1. (0001) 6H-RuBaO₃ surface (P6₃/mmc, No. 194), terminated by half a layer of Ru, with 3 O beneath: DFT (r2SCAN) outward shift δz of outer Ru atoms with respect to mid-slab -0.60 angstrom
2. (011) BaSbF₅ surface (Pbcm, No. 57), F-terminated, with F, F, F and SbF beneath: DFT (r2SCAN) outward shift δz of outer F atoms with respect to mid-slab 0.16 angstrom
3. Ba3Mn2IrO9 (R-3m), (10-11) surface, ending in half a plane of BaO over Ba: DFT (r2SCAN) outward shift δz of outer Ba atoms with respect to mid-slab -0.22 angstrom, outward shift δz of outer O atoms with respect to mid-slab -0.22 angstrom
4. (101̄0) CrLaTeO₆ surface (P3̄1c, No. 163), terminated by Cr (out of CrTe), with half a layer of O, half a layer of O, Te (out of CrTe) and La₂O₄ beneath: r2SCAN+U outward shift δz of outer Cr atoms with respect to mid-slab -0.27 angstrom
5. (112) LaAsO₄ surface (I4₁/a, No. 88), O-terminated, with O, O and O beneath: DFT (r2SCAN) outward shift δz of outer O atoms with respect to mid-slab -0.24 angstrom
6. (001) FeCu₂Ba₂F₁₂ surface (P1̄, No. 2), terminated by half a layer of F, with half a layer of F and Cu beneath: DFT (r2SCAN) outward shift δz of outer F atoms with respect to mid-slab -0.15 angstrom
7. (001) Cu₃Y₂Ca surface (P4/mmm, No. 123), terminated by half a layer of Ca, with Cu beneath: DFT (r2SCAN) outward shift δz of outer Ca atoms with respect to mid-slab -0.33 angstrom
8. (101) Bi₂AlTi₄ surface (I4/mcm, No. 140), Ti-terminated, with Bi beneath: DFT (r2SCAN) outward shift δz of outer Ti atoms with respect to mid-slab -0.41 angstrom
9. CaGe (Cmcm), (010) surface, ending in Ca over Ge: DFT (r2SCAN) outward shift δz of outer Ca atoms with respect to mid-slab -0.07 angstrom
10. (101̄1) CdRb₄Br₆ surface (R3̄c, No. 167), terminated by half a layer of Cd, with Br beneath: r2SCAN+rVV10 outward shift δz of outer Cd atoms with respect to mid-slab -0.64 angstrom
11. (001) Ni₄NbP₁₆ surface (C2/c, No. 15), terminated by half a layer of Nb, with P beneath: DFT (r2SCAN) outward shift δz of outer Nb atoms with respect to mid-slab -0.22 angstrom
12. (0001) TiP surface (P6₃/mmc, No. 194), terminated by half a layer of P, with Ti beneath: DFT (r2SCAN) outward shift δz of outer P atoms with respect to mid-slab -0.04 angstrom
13. (101) GaZn₂CuTe₄ surface (I4̄2m, No. 121), terminated by half a layer of Cu, with Te beneath: r2SCAN+rVV10 outward shift δz of outer Cu atoms with respect to mid-slab -0.97 angstrom
14. (112̄0) beta-Si₃N₄ surface, terminated by half a layer of N, with Si beneath: DFT (r2SCAN) outward shift δz of outer N atoms with respect to mid-slab -0.23 angstrom
15. (112) WCuBa₂O₆ surface (I4/mmm, No. 139), terminated by half a layer of O, with O beneath: DFT (r2SCAN) outward shift δz of outer O atoms with respect to mid-slab -0.12 angstrom
16. BaCuN (C2/c), (001) surface, ending in half a plane of Ba over Ba and N: DFT (r2SCAN) outward shift δz of outer Ba atoms with respect to mid-slab -0.01 angstrom
17. (101̄1) CaCu5-type Co₅Y surface, terminated by half a layer of Co, with Co and YCo₂ beneath: DFT (r2SCAN) outward shift δz of outer Co atoms with respect to mid-slab -0.11 angstrom
18. (101) Hf₃Si surface (I4/mmm, No. 139), terminated by half a layer of Si, with Hf beneath: DFT (r2SCAN) outward shift δz of outer Si atoms with respect to mid-slab -0.38 angstrom
19. (100) GaIrY surface (Pnma, No. 62), Y-terminated, with Ga beneath: DFT (r2SCAN) outward shift δz of outer Y atoms with respect to mid-slab -0.21 angstrom
20. švenekite (CaH₄As₂O₈), (11̄0)-oriented surface, H-terminated, with O beneath: DFT (r2SCAN) outward shift δz of outer H atoms with respect to mid-slab -0.38 angstrom
21. PaN (Fm-3m), (111) surface, ending in half a plane of N over Pa: DFT (r2SCAN) outward shift δz of outer N atoms with respect to mid-slab -0.53 angstrom
22. La3NiAlS7 (P63), (11-20) surface, ending in La over La: DFT (r2SCAN) outward shift δz of outer La atoms with respect to mid-slab -0.36 angstrom
23. Sc2Fe3Al (P63/mmc), (10-11) surface, ending in half a plane of Al over ScFe: DFT (r2SCAN) outward shift δz of outer Al atoms with respect to mid-slab -0.14 angstrom
24. Ca3IrO6 (P21/c), (10-1) surface, ending in O over O: DFT (r2SCAN) outward shift δz of outer O atoms with respect to mid-slab -0.10 angstrom